Simulation summary

Calculations on the (11-20) surface of VNiGa (P-6m2) (10.1 Å film) with DFT (PBEsol) yield a work function of 4.81 eV. Calculations on BaMgGa₃ (I4̄m2) with DFT (PBEsol) yield an elastic constant C33 of 77.59 GPa, an elastic constant C44 of 45.26 GPa, a Poisson's ratio (Hill average) of 0.223, a longitudinal speed of sound in a polycrystal of 4.113 km/s, a transverse speed of sound in a polycrystal of 2.457 km/s and an elastic Debye temperature of 284.6 K. Calculations on MgY₂Sc (110) (P4mm) (7.4 Å film) with DFT (r2SCAN) yield a surface energy of 1.06 J/m2. Calculations on HfMoN₂ (112̄0) (P6̄m2) (4.4 Å film) with DFT (r2SCAN) yield a mean distance to the nearest neighbour of 2.099 Å, a distance between the film's outermost nuclei of 2.975 Å and a shortest distance between two atoms of 2.038 Å. With hybrid DFT (HSE06), we obtain for Ca₂RhZn₃ (P6₃/mmc) a calculated band gap of 0.00 eV. Calculations on a neutral N-site vacancy (V(N)) (site 3 of 4) in TaNb₄CN₄ (I4mm) (50-atom cell, from the pure elements) with r²SCAN+SOC (remark: doubtful: it includes the strain energy of another functional's geometry) yield a defect formation energy of 1.50 eV. With PBEsol+DMFT, we obtain for a Si substitutional on Al (Si(Al)) (site 3 of 3) in MnCo₃Al₂ (P3̄m1) (1 in 12) a largest lasting moment of a d shell in the paramagnet of 3.325 μB and a largest instantaneous moment of a d shell of 3.528 μB. Calculations on a Ru substitutional on vanadium (Ru(V)) in MAX-phase V₂GaC (1 in 16) with DFT (r2SCAN) yield a lattice constant a of 2.925 Å, a lattice constant c of 12.75 Å, a mean distance from the doped site to its 3 nearest neighbours of 2.118 Å and a change in volume per atom of 0.295 %. Calculations on a neutral Ba-site vacancy (V(Ba)) in Ba₂WAlO₆ (I4/mmm) (30-atom cell, from the pure elements) with DFT (r2SCAN) yield a defect formation energy of 3.07 eV. With v2-sregTM, we obtain for Sr2CaAg2Al7 (C2/m) a density of states within about 0.4 eV of the Fermi level of 0.407 states/eV per atom. Calculations on a neutral Cu-site vacancy (V(Cu)) (9-fold site) in Cu₂HfSe₃ (P2₁/m) (24-atom cell, from the pure elements) with r²SCAN+D3(BJ) yield a defect formation energy of -0.04 eV. With PET-MAD-S 1.6 (machine-learned potential), we obtain for Y₂Sb (100) (P4/nmm) (4.4 Å film) a surface energy of 1.00 J/m2.